Simulation summary

Q: What does transition-state theory on r²SCAN+rVV10 (no better than guessing on published processes) give for the initial uptake of SiH4 with no inhibitor on bare Si(100), with buckled dimers (p(2×2)) versus amorphous Al2O3 with 7.2 OH per nm² (precursor at 10 Pa) (remark: this method missed its lab check on sticking probabilities; first steps on ideal surfaces, not a film's selectivity; one patch of a glass that a learned potential made; the slab has a lower form; this approach missed its lab check on selectivity; uptake on Al2O3 is rough)?
A: The log10 of the uptake rate on bare Si over that on Al2O3 (400 °C) is 3.9, the log10 of the uptake rate on bare Si over that on Al2O3 (500 °C) is 3.3 and the log10 of the uptake rate on bare Si over that on Al2O3 (600 °C) is 2.2.